Simulation summary

Crystal  Symmetry  Case  Method  z_max − z_min of the non-H nuclei in the slab [angstrom]  Shortest distance between non-H atoms [angstrom]
(11-20)-oriented ordered Sn₀.₂₅Si₀.₂₅Ge₀.₅ surface  R3m  film thickness: 4.1 Å, termination: H  GGA-PBEsol  2.141  2.390